First-principles data

Compound  Space group  Case  Functional  Remark  Result
H-terminated Si(110) except at the reaction site  -  reaction SiH3Cl(g) → SiH2Cl* + H* (dissociative adsorption) at two top atoms that face each other across a trough (bare Si and bare Si), slab model with a 1.25 nm² lateral cell  transition-state theory on HSE06-D3(BJ)//r2SCAN+rVV10  r2SCAN+rVV10 missed its lab check on barriers  log10 of the rate constant in s⁻¹ from the adsorbed state at 800 °C 11.4; log10 of the rate constant in s⁻¹ from the adsorbed state at 1000 °C 11.5
amorphous In-Ga-Zn oxide (In:Ga:Zn = 1:4:1)  -  O atom (of a hydroxyl; neighbours Ga at 1.87 Å (which has 4 O), In at 2.37 Å (6 O); H at 0.970 Å; 0.97 Å from the defect) at interstitial H (charge -1; as a hydroxyl; nearest metals Ga at 2.4 Å, In at 2.7 Å, Ga at 3.0 Å, Ga at 3.3 Å and Ga at 3.4 Å)  HSE06 on r2SCAN geometries  such values missed their lab check; a learned potential made the glass; metals trap two of the electrons, and in HSE06 such forms are almost never as stable as charge +1; includes a lasting rearrangement of the glass; the sign means little, as η is near 1  C_Q(¹⁷O) 6.40 MHz; electric field gradient asymmetry parameter 0.99
indium gallium zinc oxide  No. 160  In-site Co (Co_In), under the most favourable growth conditions for the dopant, Δμ_Co = 0 eV and Δμ_In = -0.98 eV relative to the elemental phases  r2SCAN with HSE06 band edges  not checked against measurements  formation energy at the VBM for charge state +1 0.05 eV; formation energy at the VBM for charge state 0 1.21 eV; formation energy at the VBM for charge state -1 3.83 eV; defect formation energy at mid-gap 1.21 eV
dimolybdenum carbide  No. 60  N bound to the Mo vacancy, N coordination: 5 Mo, host C off-site  r²SCAN  not checked against measurements; the lowest interstitial has a host atom off its site, which may take a high barrier to reach; in the undisturbed crystal it would dissolve less, bind to vacancies more strongly and perhaps move faster  vacancy trapping energy of interstitial nitrogen neglecting zero-point energy (positive when trapping is favorable) 1.01 eV; vacancy trapping energy of interstitial nitrogen with zero-point correction (positive when trapping is favorable) 1.01 eV
InPd2  No. 62  monocrystalline with (101) top facet, current flow along [010], zero surface specularity  r2SCAN + a Boltzmann size-effect model  not checked against measurements; its bulk resistivity comes from a calculation that missed its lab check  resistivity at 295 K for a film thickness of 5 nm 17.8 μΩ cm; resistivity at 295 K for a film thickness of 10 nm 14.0 μΩ cm; resistivity at 295 K for a film thickness of 20 nm 11.9 μΩ cm
C2H2* → CHC* + H* on Al-precovered Al/Ir-terminated IrAl(110) (15.6 Al/nm²)  -  slab area 1.02 × 10⁻¹⁴ cm² per cell  r2SCAN+rVV10//rev-vdW-DF2  the same calculation in rev-vdW-DF2 missed its lab check on clean surfaces' barriers  activation barrier relative to the adsorbed reactant 1.81 eV; reverse activation energy relative to the separately adsorbed products 0.93 eV; energy of the activated complex relative to the reactant in the gas phase -0.68 eV; transition-state destabilisation relative to the clean surface, both energies referenced to the gas (positive = less stable) 0.70 eV
hydroxylated α-Al2O3(1-102), with 4.1 terminal OH and 4.1 bridging OH per nm²  -  C atom (bonded to 2 H, C and S) of intact adsorbed EtSH, coverage 0.82 per nm²  HSE06 ΔSCF on r2SCAN+rVV10 geometries  its lab check passed, but had no case like this; at best metastable, as a reacted form is lower  C 1s binding energy (referenced to the vacuum level of the adsorbate-free surface, calibrated to one measured line) 290.46 eV
low quartz (silicon dioxide)  -  Zr–Zr complex (Zr_Si–Zr_Si), total magnetic moment 0 μB for q = 0 and 1 μB for q = -1, metastable configuration at q = -1  DD-r2SCAN  the same atoms are lower as another defect; the pair isn't bound at some charges  mass-weighted displacement ΔQ between charge states 0 and -1 7.72 amu^½ Å; maximum ionic displacement between the 0 and -1 charge states 0.65 Å